Computed values

- gallium mononitride, N vacancy neighboring a Li dopant on a Ga site, in its lowest form at each charge: HSE06 (remark: its two charges lie on unlike sites or axes; not checked against measurements) ε(+1/-1) − E_VBM at ΔV/V = -1.5% (hydrostatic) 1.200 eV, ε(+1/-1) − E_VBM at ΔV/V = +1.5% (hydrostatic) 1.395 eV, Fermi level above EV at which the stable charge state changes between +1 and -1, with -2% biaxial strain in the (001) plane 0.983 eV, Fermi level above EV at which the stable charge state changes between +1 and -1, with +2% biaxial strain in the (001) plane 1.452 eV, thermodynamic transition level (+1/-1) relative to the valence band maximum, uniaxial stress along [100] giving -1% strain, energetically preferred orientation 1.212 eV, thermodynamic transition level (+1/-1) relative to the valence band maximum, uniaxial stress along [100] giving +1% strain, energetically preferred orientation 1.320 eV
- monoclinic ZrO2 in P21/c, Rh on Zr's site, in its lowest form at each charge: HSE06 (remark: not checked against measurements) ε(-1/-3) − E_VBM at ΔV/V = -1.5% (hydrostatic) 4.125 eV, ε(-1/-3) − E_VBM at ΔV/V = +1.5% (hydrostatic) 3.983 eV, Fermi level above EV at which the stable charge state changes between -1 and -3, with -2% biaxial strain in the (001) plane 4.439 eV, Fermi level above EV at which the stable charge state changes between -1 and -3, with +2% biaxial strain in the (001) plane 3.754 eV, ε(-1/-3) − E_VBM under [100] uniaxial stress at -1% strain 4.099 eV, ε(-1/-3) − E_VBM under [100] uniaxial stress at +1% strain 4.001 eV
- indium monophosphide, H at an interstitial site, in its lowest form at each charge: HSE06 ε(+1/-1) − E_VBM at ΔV/V = -1.5% (hydrostatic) 1.275 eV, ε(+1/-1) − E_VBM at -2% (001) biaxial strain, lowest-energy orientation 1.201 eV, thermodynamic transition level (+1/-1) relative to the valence band maximum, uniaxial stress along [110] giving -1% strain, energetically preferred orientation 1.255 eV
- monoclinic indium gallium zinc oxide in P2/m, Os dopant on a Ga site, with its cations ordered, in its lowest form at each charge: HSE06 (remark: the spin is unsure; the supercell may bias an open shell's anisotropy; not checked against measurements) ε(+2/+1) − E_VBM at ΔV/V = -1.5% (hydrostatic) 1.922 eV, ε(+2/+1) − E_VBM at ΔV/V = +1.5% (hydrostatic) 2.035 eV, Fermi level above EV at which the stable charge state changes between +2 and +1, with -2% biaxial strain in the (001) plane 2.016 eV, Fermi level above EV at which the stable charge state changes between +2 and +1, with +2% biaxial strain in the (001) plane 1.971 eV, ε(+2/+1) − E_VBM under [100] uniaxial stress at -1% strain 1.979 eV, ε(+2/+1) − E_VBM under [100] uniaxial stress at +1% strain 1.980 eV
- cubic diamond (carbon), substitutional Cl dopant, in its lowest form at each charge: HSE06 (remark: the spin is unsure) ε(0/-1) − E_VBM at ΔV/V = -1.5% (hydrostatic) 4.000 eV, ε(0/-1) − E_VBM at ΔV/V = +1.5% (hydrostatic) 3.965 eV, ε(0/-1) − E_VBM at -2% (001) biaxial strain, lowest-energy orientation 3.778 eV, ε(0/-1) − E_VBM at +2% (001) biaxial strain, lowest-energy orientation 3.487 eV, thermodynamic transition level (0/-1) relative to the valence band maximum, uniaxial stress along [110] giving -1% strain, energetically preferred orientation 3.857 eV, thermodynamic transition level (0/-1) relative to the valence band maximum, uniaxial stress along [110] giving +1% strain, energetically preferred orientation 3.729 eV
- low quartz (silicon(IV) oxide), Sb dopant on a Si site, in its lowest form at each charge: HSE06 (remark: the supercell may bias an open shell's anisotropy; not checked against measurements) ε(0/-1) − E_VBM at ΔV/V = -1.5% (hydrostatic) 4.099 eV, ε(0/-1) − E_VBM at ΔV/V = +1.5% (hydrostatic) 4.016 eV, Fermi level above EV at which the stable charge state changes between 0 and -1, with -2% biaxial strain in the (001) plane 4.145 eV, thermodynamic transition level (0/-1) relative to the valence band maximum, uniaxial stress along [100] giving -1% strain, energetically preferred orientation 4.085 eV, thermodynamic transition level (0/-1) relative to the valence band maximum, uniaxial stress along [100] giving +1% strain, energetically preferred orientation 4.025 eV
- 4H-carborundum, P dopant on a C site neighboring an O dopant on a C site, in its lowest form at each charge: HSE06 (remark: the pair may not be bound; its two charges lie on unlike sites or axes; not checked against measurements) ε(+3/+1) − E_VBM at ΔV/V = -1.5% (hydrostatic) 1.281 eV, ε(+3/+1) − E_VBM at ΔV/V = +1.5% (hydrostatic) 1.245 eV, Fermi level above EV at which the stable charge state changes between +3 and +1, with -2% biaxial strain in the (001) plane 1.147 eV, Fermi level above EV at which the stable charge state changes between +3 and +1, with +2% biaxial strain in the (001) plane 1.220 eV, thermodynamic transition level (+3/+1) relative to the valence band maximum, uniaxial stress along [100] giving -1% strain, energetically preferred orientation 1.127 eV, thermodynamic transition level (+3/+1) relative to the valence band maximum, uniaxial stress along [100] giving +1% strain, energetically preferred orientation 1.201 eV
- aluminium nitride, Si dopant on an Al site neighboring a Ge dopant on an Al site, in its lowest form at each charge: HSE06 (remark: the pair may not be bound; its two charges lie on unlike sites or axes; not checked against measurements) ε(+2/0) − E_VBM at ΔV/V = -1.5% (hydrostatic) 4.168 eV, ε(+2/0) − E_VBM at ΔV/V = +1.5% (hydrostatic) 4.028 eV, Fermi level above EV at which the stable charge state changes between +2 and 0, with -2% biaxial strain in the (001) plane 4.267 eV, Fermi level above EV at which the stable charge state changes between +2 and 0, with +2% biaxial strain in the (001) plane 3.897 eV, thermodynamic transition level (+2/0) relative to the valence band maximum, uniaxial stress along [100] giving -1% strain, energetically preferred orientation 4.128 eV, thermodynamic transition level (+2/0) relative to the valence band maximum, uniaxial stress along [100] giving +1% strain, energetically preferred orientation 4.059 eV
- bixbyite diindium trioxide in Ia-3, Bi dopant on an In site, in its lowest form at each charge: HSE06 (remark: the supercell may bias an open shell's anisotropy; its two charges lie on unlike sites or axes; not checked against measurements) ε(+2/+1) − E_VBM at ΔV/V = -1.5% (hydrostatic) 1.754 eV, ε(+2/+1) − E_VBM at ΔV/V = +1.5% (hydrostatic) 1.691 eV, ε(+2/+1) − E_VBM at -2% (001) biaxial strain, lowest-energy orientation 1.724 eV, ε(+2/+1) − E_VBM at +2% (001) biaxial strain, lowest-energy orientation 1.642 eV, thermodynamic transition level (+2/+1) relative to the valence band maximum, uniaxial stress along [110] giving -1% strain, energetically preferred orientation 1.734 eV, thermodynamic transition level (+2/+1) relative to the valence band maximum, uniaxial stress along [110] giving +1% strain, energetically preferred orientation 1.724 eV
- ferroelectric orthorhombic hafnium(IV) oxide, H at an interstitial site neighboring an Al dopant on a Hf site, in its lowest form at each charge: HSE06 (remark: not checked against measurements) ε(0/-2) − E_VBM at ΔV/V = -1.5% (hydrostatic) 4.494 eV, ε(0/-2) − E_VBM at ΔV/V = +1.5% (hydrostatic) 4.445 eV, Fermi level above EV at which the stable charge state changes between 0 and -2, with -2% biaxial strain in the (001) plane 4.421 eV, Fermi level above EV at which the stable charge state changes between 0 and -2, with +2% biaxial strain in the (001) plane 4.438 eV, ε(0/-2) − E_VBM under [100] uniaxial stress at -1% strain 4.435 eV, ε(0/-2) − E_VBM under [100] uniaxial stress at +1% strain 4.497 eV
- beta-trisilicon tetranitride, Ag at an interstitial site, in its lowest form at each charge: HSE06 (remark: the supercell may bias an open shell's anisotropy; not checked against measurements) ε(0/-1) − E_VBM at ΔV/V = -1.5% (hydrostatic) 4.682 eV, ε(0/-1) − E_VBM at ΔV/V = +1.5% (hydrostatic) 4.676 eV, Fermi level above EV at which the stable charge state changes between 0 and -1, with -2% biaxial strain in the (001) plane 4.581 eV, Fermi level above EV at which the stable charge state changes between 0 and -1, with +2% biaxial strain in the (001) plane 4.745 eV, thermodynamic transition level (0/-1) relative to the valence band maximum, uniaxial stress along [100] giving -1% strain, energetically preferred orientation 4.622 eV, thermodynamic transition level (0/-1) relative to the valence band maximum, uniaxial stress along [100] giving +1% strain, energetically preferred orientation 4.614 eV
- alpha-aluminum(III) oxide in R-3c, Al vacancy neighboring a N dopant on an O site, in its lowest form at each charge: HSE06 (remark: the supercell may bias an open shell's anisotropy; its two charges lie on unlike sites or axes; not checked against measurements) ε(-1/-3) − E_VBM at ΔV/V = -1.5% (hydrostatic) 3.073 eV, ε(-1/-3) − E_VBM at ΔV/V = +1.5% (hydrostatic) 2.958 eV, Fermi level above EV at which the stable charge state changes between -1 and -3, with -2% biaxial strain in the (001) plane 3.005 eV, Fermi level above EV at which the stable charge state changes between -1 and -3, with +2% biaxial strain in the (001) plane 2.824 eV, thermodynamic transition level (-1/-3) relative to the valence band maximum, uniaxial stress along [100] giving -1% strain, energetically preferred orientation 3.035 eV, thermodynamic transition level (-1/-3) relative to the valence band maximum, uniaxial stress along [100] giving +1% strain, energetically preferred orientation 2.994 eV
- zinc-blende SiGe, Y dopant on a Si site, an ordered alloy, in its lowest form at each charge: HSE06 (remark: not checked against measurements) ε(+1/0) − E_VBM at ΔV/V = -1.5% (hydrostatic) 0.161 eV, ε(+1/0) − E_VBM at ΔV/V = +1.5% (hydrostatic) 0.110 eV, thermodynamic transition level (+1/0) relative to the valence band maximum, uniaxial stress along [110] giving +1% strain, energetically preferred orientation 0.135 eV
- C-type yttrium sesquioxide, Mn dopant on an Y site, in its lowest form at each charge: HSE06 (remark: the supercell may bias an open shell's anisotropy; not checked against measurements) ε(+1/0) − E_VBM at ΔV/V = -1.5% (hydrostatic) 2.059 eV, ε(+1/0) − E_VBM at ΔV/V = +1.5% (hydrostatic) 1.865 eV, ε(+1/0) − E_VBM at -2% (001) biaxial strain, lowest-energy orientation 1.986 eV, ε(+1/0) − E_VBM at +2% (001) biaxial strain, lowest-energy orientation 1.646 eV, thermodynamic transition level (+1/0) relative to the valence band maximum, uniaxial stress along [110] giving -1% strain, energetically preferred orientation 1.929 eV, thermodynamic transition level (+1/0) relative to the valence band maximum, uniaxial stress along [110] giving +1% strain, energetically preferred orientation 1.904 eV
- elemental silicon, substitutional Cu dopant, in its lowest form at each charge: HSE06 (remark: the spin is unsure) ε(0/-1) − E_VBM at ΔV/V = -1.5% (hydrostatic) 0.456 eV, ε(0/-1) − E_VBM at ΔV/V = +1.5% (hydrostatic) 0.471 eV, ε(0/-1) − E_VBM at -2% (001) biaxial strain, lowest-energy orientation 0.487 eV, ε(0/-1) − E_VBM at +2% (001) biaxial strain, lowest-energy orientation 0.241 eV, thermodynamic transition level (0/-1) relative to the valence band maximum, uniaxial stress along [110] giving -1% strain, energetically preferred orientation 0.446 eV
- monoclinic hafnium zirconate in Pc, H at an interstitial site neighboring the Zr vacancy, an ordered alloy, in its lowest form at each charge: HSE06 (remark: not checked against measurements) ε(-1/-3) − E_VBM at ΔV/V = -1.5% (hydrostatic) 1.731 eV, ε(-1/-3) − E_VBM at ΔV/V = +1.5% (hydrostatic) 1.687 eV, Fermi level above EV at which the stable charge state changes between -1 and -3, with -2% biaxial strain in the (001) plane 1.768 eV, Fermi level above EV at which the stable charge state changes between -1 and -3, with +2% biaxial strain in the (001) plane 1.653 eV, ε(-1/-3) − E_VBM under [100] uniaxial stress at -1% strain 1.729 eV, ε(-1/-3) − E_VBM under [100] uniaxial stress at +1% strain 1.688 eV
- germanium, Ti at an interstitial site, in its lowest form at each charge: HSE06 ε(+2/+1) − E_VBM at ΔV/V = -1.5% (hydrostatic) 0.144 eV, ε(+2/+1) − E_VBM at ΔV/V = +1.5% (hydrostatic) 0.188 eV, ε(+2/+1) − E_VBM at -2% (001) biaxial strain, lowest-energy orientation 0.030 eV, ε(+2/+1) − E_VBM at +2% (001) biaxial strain, lowest-energy orientation 0.028 eV, thermodynamic transition level (+2/+1) relative to the valence band maximum, uniaxial stress along [110] giving -1% strain, energetically preferred orientation 0.091 eV, thermodynamic transition level (+2/+1) relative to the valence band maximum, uniaxial stress along [110] giving +1% strain, energetically preferred orientation 0.134 eV
- β-gallium sesquioxide, Hg dopant on a Ga site, in its lowest form at each charge: HSE06 (remark: the supercell may bias an open shell's anisotropy; not checked against measurements) ε(+1/0) − E_VBM at ΔV/V = -1.5% (hydrostatic) 1.154 eV, ε(+1/0) − E_VBM at ΔV/V = +1.5% (hydrostatic) 1.096 eV, Fermi level above EV at which the stable charge state changes between +1 and 0, with -2% biaxial strain in the (001) plane 1.210 eV, Fermi level above EV at which the stable charge state changes between +1 and 0, with +2% biaxial strain in the (001) plane 0.946 eV, ε(+1/0) − E_VBM under [100] uniaxial stress at -1% strain 1.122 eV, ε(+1/0) − E_VBM under [100] uniaxial stress at +1% strain 1.123 eV
- BN in F-43m, C on B's site next to interstitial H, in its lowest form at each charge: HSE06 (remark: not checked against measurements) ε(0/-2) − E_VBM at ΔV/V = -1.5% (hydrostatic) 5.748 eV, ε(0/-2) − E_VBM at ΔV/V = +1.5% (hydrostatic) 5.524 eV, ε(0/-2) − E_VBM at -2% (001) biaxial strain, lowest-energy orientation 5.526 eV, ε(0/-2) − E_VBM at +2% (001) biaxial strain, lowest-energy orientation 5.105 eV, thermodynamic transition level (0/-2) relative to the valence band maximum, uniaxial stress along [110] giving -1% strain, energetically preferred orientation 5.587 eV, thermodynamic transition level (0/-2) relative to the valence band maximum, uniaxial stress along [110] giving +1% strain, energetically preferred orientation 5.533 eV
- HfSiO4 in I41/amd, Bi on Hf's site, in its lowest form at each charge: HSE06 (remark: the supercell may bias an open shell's anisotropy; not checked against measurements) ε(+1/0) − E_VBM at ΔV/V = -1.5% (hydrostatic) 2.007 eV, ε(+1/0) − E_VBM at ΔV/V = +1.5% (hydrostatic) 1.728 eV, Fermi level above EV at which the stable charge state changes between +1 and 0, with -2% biaxial strain in the (001) plane 2.158 eV, Fermi level above EV at which the stable charge state changes between +1 and 0, with +2% biaxial strain in the (001) plane 1.599 eV, ε(+1/0) − E_VBM under [100] uniaxial stress at -1% strain 1.932 eV, ε(+1/0) − E_VBM under [100] uniaxial stress at +1% strain 1.801 eV
- gallium monophosphide, P vacancy neighboring a N dopant on a P site, in its lowest form at each charge: HSE06 (remark: not checked against measurements) ε(+1/-1) − E_VBM at ΔV/V = -1.5% (hydrostatic) 1.065 eV, ε(+1/-1) − E_VBM at ΔV/V = +1.5% (hydrostatic) 1.176 eV, ε(+1/-1) − E_VBM at -2% (001) biaxial strain, lowest-energy orientation 0.814 eV, ε(+1/-1) − E_VBM at +2% (001) biaxial strain, lowest-energy orientation 1.032 eV, thermodynamic transition level (+1/-1) relative to the valence band maximum, uniaxial stress along [110] giving -1% strain, energetically preferred orientation 1.033 eV, thermodynamic transition level (+1/-1) relative to the valence band maximum, uniaxial stress along [110] giving +1% strain, energetically preferred orientation 1.106 eV
- zinc-blende GaAs in F-43m, O on As's site next to a vacancy of Ga, in its lowest form at each charge: HSE06 ε(-1/-2) − E_VBM at ΔV/V = -1.5% (hydrostatic) 0.481 eV, ε(-1/-2) − E_VBM at ΔV/V = +1.5% (hydrostatic) 0.504 eV, ε(-1/-2) − E_VBM at -2% (001) biaxial strain, lowest-energy orientation 0.480 eV, ε(-1/-2) − E_VBM at +2% (001) biaxial strain, lowest-energy orientation 0.415 eV, thermodynamic transition level (-1/-2) relative to the valence band maximum, uniaxial stress along [110] giving -1% strain, energetically preferred orientation 0.467 eV, thermodynamic transition level (-1/-2) relative to the valence band maximum, uniaxial stress along [110] giving +1% strain, energetically preferred orientation 0.475 eV
- rutile tin(IV) oxide, O self-interstitial, in its lowest form at each charge: HSE06 (remark: the supercell may bias an open shell's anisotropy; not checked against measurements) ε(+2/+1) − E_VBM at ΔV/V = -1.5% (hydrostatic) 0.367 eV, ε(+2/+1) − E_VBM at ΔV/V = +1.5% (hydrostatic) 0.337 eV, Fermi level above EV at which the stable charge state changes between +2 and +1, with -2% biaxial strain in the (001) plane 0.338 eV, Fermi level above EV at which the stable charge state changes between +2 and +1, with +2% biaxial strain in the (001) plane 0.402 eV, thermodynamic transition level (+2/+1) relative to the valence band maximum, uniaxial stress along [100] giving -1% strain, energetically preferred orientation 0.366 eV, thermodynamic transition level (+2/+1) relative to the valence band maximum, uniaxial stress along [100] giving +1% strain, energetically preferred orientation 0.373 eV
- cubic Sc2O3 in Ia-3, vacancy of O, in its lowest form at each charge: HSE06 (remark: the supercell may bias an open shell's anisotropy; not checked against measurements) ε(+1/0) − E_VBM at ΔV/V = -1.5% (hydrostatic) 4.215 eV, ε(+1/0) − E_VBM at ΔV/V = +1.5% (hydrostatic) 4.232 eV, ε(+1/0) − E_VBM at -2% (001) biaxial strain, lowest-energy orientation 4.132 eV, ε(+1/0) − E_VBM at +2% (001) biaxial strain, lowest-energy orientation 4.146 eV, thermodynamic transition level (+1/0) relative to the valence band maximum, uniaxial stress along [110] giving -1% strain, energetically preferred orientation 4.218 eV, thermodynamic transition level (+1/0) relative to the valence band maximum, uniaxial stress along [110] giving +1% strain, energetically preferred orientation 4.218 eV